At the DFT-LDA level, trigonal TiO$_{2}$ (space group P3$_{2}$21) shows an E − E(P3121) of 0.02 meV per atom.